Computed values

| Crystal | Space group | Case | Method | Remark | 3D migration barrier [eV] | Energy of the highest solute–vacancy exchange transition state above the lowest-energy solute–vacancy pair [eV] |
|---|---|---|---|---|---|---|
| RuAl | #221 | rhenium diffusion by exchange with a vacancy, starting from Re on Ru's site and a vacancy of Ru, whose lowest pair has Re moved to Al's site | DFT (r2SCAN) | not checked against measurements; an upper bound; activation energies built on it missed their lab check | 2.40 | 2.29 |